Zr2ScMgN4 (space group I-4m2) by r²SCAN => elastic shear modulus 167 GPa, E 401 GPa
CaGeN2 (space group P212121), (011)-oriented surface by r2SCAN+U => surface energy per unit area 1.6 J/m^2
Ni20Ti3B6 (space group Fm-3m) by r2SCAN, from the Fermi surface => average plasma frequency ωp 2.45 eV
Sn2K2O3 (space group Pmmn) by r2SCAN+rVV10 => heat of formation -1.6 eV atom⁻¹
MnFe2CoAl4 (space group P4/mmm) by r²SCAN => magnetization M 0.2 μ_B/atom
FeMg3O4 (space group Pm-3m) by r2SCAN+U => atomic volume 10 Å^3/atom
ZnInAsO4F2 (space group Pna21) by r²SCAN => position of the strongest Raman peak above 50 cm⁻¹ 831 1/cm, Raman scattering efficiency of the strongest peak above 50 cm⁻¹ 132.7 10⁻⁹ per cm and steradian, total Raman scattering efficiency above 50 cm⁻¹ (excluding LO modes) 447.8 10⁻⁹ per cm and steradian, area of the most intense Raman band as a percentage of the total spectral area 30 %, highest Γ-point phonon frequency without LO–TO splitting 852 1/cm
defect chalcopyrite zinc indium telluride by r2SCAN+rVV10 => magnetization M 0.0 μ_B/atom